First-principles data

* Zr3CoZn in P4/mmm: DFT-r2SCAN (remark: the magnetic order is undecided) total magnetic moment per atom 0.0 Bohr magnetons per atom
* orthorhombic Zr<sub>2</sub>SnO<sub>5</sub> in Pnma, orthorhombic: r2SCAN+rVV10 total magnetic moment per atom 0.0 Bohr magnetons per atom
* trigonal AgGaSnO<sub>2</sub> in P-3m1, trigonal: r2SCAN+rVV10 total magnetic moment per atom 0.0 Bohr magnetons per atom
* Sr3Zn2O5 in C2: DFT-r2SCAN total magnetic moment per atom 0.0 Bohr magnetons per atom
* tetragonal Zr<sub>2</sub>RuO<sub>6</sub> in P4<sub>2</sub>/mnm, tetragonal: DFT-r2SCAN total magnetic moment per atom 0.0 Bohr magnetons per atom
* tetragonal CdIn<sub>2</sub>SnSb<sub>4</sub> in I-42m, tetragonal: r2SCAN+rVV10 total magnetic moment per atom 0.0 Bohr magnetons per atom
* bismutocolumbite (BiNbO<sub>4</sub>): DFT-r2SCAN total magnetic moment per atom 0.0 Bohr magnetons per atom
* tetragonal KAgF<sub>4</sub> in I4/mcm, tetragonal: DFT-r2SCAN total magnetic moment per atom 0.0 Bohr magnetons per atom
* tetragonal NbMn<sub>4</sub>P<sub>2</sub> in P4<sub>2</sub>/mnm, tetragonal: DFT-r2SCAN total magnetic moment per atom 0.0 Bohr magnetons per atom
* tetragonal Ag<sub>2</sub>MgSnS<sub>4</sub> in P-42m, tetragonal: DFT-r2SCAN total magnetic moment per atom 0.0 Bohr magnetons per atom
* triclinic Au<sub>2</sub>SbI in P-1, triclinic: r2SCAN+rVV10 total magnetic moment per atom 0.0 Bohr magnetons per atom
* tetragonal FeSe in I-4m2, tetragonal: r2SCAN+rVV10 total magnetic moment per atom 0.0 Bohr magnetons per atom